Formula & Symmetry & System & Method & Remark & Wavenumber of the lowest-lying optical phonon at the Brillouin zone centre (negative if imaginary) [cm-1] \\
\hline
MgCoGa & I4mm & cell parameters taken from MgRuGa & HSE06 hybrid DFT & doubtful & 182.9 \\